Computed values

formula & space group & case & theory & remark & magnetic moment [μB per atom] \\
\hline
cubic Ba2TiMnO6 & Fm-3m & - & PBEsol & not the ground state & 0.30 \\
hexagonal ordered Ta0.5Nb0.5Co2 & P-6m2 & biaxial ε_∥ = -2.4%, (0001) plane & PBE & - & 0.00 \\